Simulation summary

B2Mn4SiW(1 1 2) surface (I4/mcm)
functional: r2SCAN meta-GGA
surface formation energy: 2.21 J/m^2